Computed values

crystal	symmetry	case	method	result
ordered Si$_{0.125}$Ge$_{0.875}$	Cm, no. 8	P = 2 GPa	DFT-r2SCAN	longest distance from Ge to its first shell of neighbours 2.448 Å; change in volume -2.478 %
SrAl$_{2}$SnO$_{6}$	R32, no. 155	-	HSE06@PBE	calculated band gap 2.23 eV